DFT results

* Dy on In2AsP(001): r2SCAN with HSE06 band edges (remark: this method failed a lab check: a barrier's change between two contacts on one III–V crystal; this method failed a lab check: a barrier's change between two nitrides or other such compounds on Si or Ge; 4f levels left out) Schottky barrier to the conduction band -0.370 eV, Schottky barrier to the valence band 1.12 eV
* ScRh3 (100) [Pm-3m]/NdS2 (100) [P21/c] contact: r2SCAN+rVV10 with HSE06 band edges (remark: this method failed a lab check: a barrier's change between two metals on one substrate; 4f levels left out) Schottky barrier to the conduction band -0.264 eV, Schottky barrier to the valence band 1.28 eV
* Na deposited on AlGaSb2 (001): r2SCAN with HSE06 band edges (remark: this method failed a lab check: a barrier's change between two contacts on one III–V crystal; this method failed a lab check: a barrier's change between two nitrides or other such compounds on Si or Ge) Schottky barrier to the conduction band 0.720 eV, Schottky barrier to the valence band 0.128 eV
* TiN (100) [Fm-3m]/Sc2O3 (100) [Ia-3] contact: r2SCAN+rVV10 with HSE06 band edges (remark: this method failed a lab check: a barrier's change between two metals on one substrate) Schottky barrier to the conduction band 2.04 eV, Schottky barrier to the valence band 3.65 eV
* Cu6Sn5 (001) [C2/c]/SrSiO3 (11-1) [C2/c] contact: r2SCAN+rVV10 with HSE06 band edges (remark: this method failed a lab check: a barrier's change between two metals on one substrate) Schottky barrier to the conduction band 2.15 eV, Schottky barrier to the valence band 4.31 eV
* Pm-3m Ni3Si(100) on Cmc21 Ca3Ti2O7(100): r2SCAN+rVV10 with HSE06 band edges (remark: this method failed a lab check: a barrier's change between two metals on one substrate) Schottky barrier to the conduction band 0.841 eV, Schottky barrier to the valence band 3.19 eV
* Rh (111) [Fm-3m]/InSe (0001) [R3m] contact: r2SCAN+rVV10 with HSE06 band edges (remark: this method failed a lab check: a barrier's change between two metals on one substrate) Schottky barrier to the conduction band 0.0892 eV, Schottky barrier to the valence band 1.03 eV
* wolframite-type MgWO4 (010) covered by Pt (001): r2SCAN+rVV10 with HSE06 band edges Schottky barrier to the conduction band 1.61 eV
* TiO (20-1) [C2/m]/PbTiO3 (100) [P4mm] contact: r2SCAN+rVV10 with HSE06 band edges (remark: this method failed a lab check: a barrier's change between two metals on one substrate) Schottky barrier to the conduction band 0.249 eV, Schottky barrier to the valence band 2.61 eV
* TiSi2 (021) [Cmcm]/La2Zr2O7 (110) [Fd-3m] contact: r2SCAN+rVV10 with HSE06 band edges (remark: this method failed a lab check: a barrier's change between two metals on one substrate) Schottky barrier to the conduction band 1.68 eV, Schottky barrier to the valence band 3.86 eV
* NiAl (110) [Pm-3m]/KTbS2 (10-14) [R-3m] contact: r2SCAN+rVV10 with HSE06 band edges (remark: this method failed a lab check: a barrier's change between two metals on one substrate; 4f levels left out) Schottky barrier to the conduction band 1.15 eV, Schottky barrier to the valence band 1.99 eV
* amorphous Nb0.7Ga0.3O2.2 on GaN: r2SCAN with hybrid band edges (remark: a learned potential made the glass; this method failed a lab check: barrier for electrons) CBO (insulator − the semiconductor) 1.15 eV
* zircon-type YPO4 (100) covered by Cr (110): r2SCAN+rVV10 with HSE06 band edges Schottky barrier to the conduction band 3.31 eV
* Ta2C (0001) [P-3m1]/Li3Sb (111) [Fm-3m] contact: r2SCAN+rVV10 with HSE06 band edges (remark: this method failed a lab check: a barrier's change between two metals on one substrate) Schottky barrier to the conduction band -0.00553 eV, Schottky barrier to the valence band 1.03 eV
* C49-TiSi2 on CdSe(0001): r2SCAN with HSE06 band edges (remark: this method failed a lab check: a barrier's change between two contacts on one III–V crystal; this method failed a lab check: a barrier's change between two nitrides or other such compounds on Si or Ge) Schottky barrier to the conduction band -0.0950 eV, Schottky barrier to the valence band 1.51 eV
* Ni2Si deposited on AlP (001): r2SCAN with HSE06 band edges (remark: this method failed a lab check: a barrier's change between two contacts on one III–V crystal; this method failed a lab check: a barrier's change between two nitrides or other such compounds on Si or Ge) Schottky barrier to the conduction band 0.695 eV, Schottky barrier to the valence band 1.56 eV